ruthenium monosilicide (#221), dissolved Cu, rich limits set by the pure elements or spontaneous vacancies, ignoring other compounds by RPBE on r²SCAN geometries (remark: the same calculation in r2SCAN missed its lab check; this route is in doubt) => Ru-rich equilibrium activation enthalpy of diffusion via V_Ru, with its most stable site as the zero of energy 5.70 eV, Q (V_Ru mechanism, equilibrium, Si-rich, from the most stable site) 4.29 eV
ruthenium aluminide (#221), dissolved Zr, rich limits set by the pure elements or spontaneous vacancies, ignoring other compounds by PBEsol on r²SCAN geometries (remark: the same calculation in r2SCAN missed its lab check; this route is in doubt) => Ru-rich equilibrium activation enthalpy of diffusion via V_Ru, with its most stable site as the zero of energy 5.74 eV, Q (V_Al mechanism, equilibrium, Ru-rich, from the most stable site) 5.71 eV, Q (V_Ru mechanism, equilibrium, Al-rich, from the most stable site) 2.72 eV, Al-rich equilibrium activation enthalpy of diffusion via V_Al, with its most stable site as the zero of energy 7.70 eV